DFT results

According to DFT (r2SCAN), Ba2Pt3 (space group Cmce) has a nearest-neighbour Pt–Pt distance of 2.71 Å and a distance between the nearest barium and platinum atoms of 3.23 Å.

According to DFT (r2SCAN), cubic CaRh4Sb12 (space group Im-3) has a distance between the nearest rhodium and antimony atoms of 2.64 Å and a distance between the nearest calcium and antimony atoms of 3.49 Å.